First-principles data

At the HISS level, an isolated sheet of CoFCl shows a calculated maximum gap around the Fermi energy of 4.868 eV, a calculated HOMO-LUMO gap of 4.868 eV and a highest spin moment of any atom of 2.682 μB.